DFT results

Formula & Case & Method & Remark & Result \\
\hline
Si on Ga's site with added H near the interface of Si3N4 on the polar faces of GaN & 0.8 Å inside GaN from interface 1, Si₃N₄/GaN on the (0001) Ga face & DFT-HSE06 & one site in one model & net spin moment (charge state +1) 1 μB; largest Hirshfeld spin of one atom, on Ga (charge state +1) 0.37 μB \\
C on Si's site with added F near the interface of nitrided SiO2 on the polar faces of 4H-SiC & 3.2 Å deep on the 4H-SiC side of interface 1, nitrided SiO₂/Si-face 4H-SiC(0001) & DFT-HSE06 & one site in one model & net spin moment (charge state 0) 1 μB; largest Hirshfeld spin of one atom, on C (charge state 0) 0.63 μB \\